Simulation summary

When a neutral C vacancy in TaNbCN in #160 (28-atom supercell) is calculated with LDA, the density of states within about 0.4 eV of the Fermi energy is 0.342 states/eV per atom.